Hf(NMe2)4 adsorbed on a free monolayer of MoS2, with one top S in 16 missing (adsorbed without dissociation, 0.72/nm²) was studied in r2SCAN+rVV10 (remark: the gap nearly closes, so it's sensitive to the cell and method), where its d_min(Hf_ads···S_surf), nonbonded equals 3.84 Å and its largest-magnitude change in Hf-N bond length on adsorption (signed) equals 0.014 Å.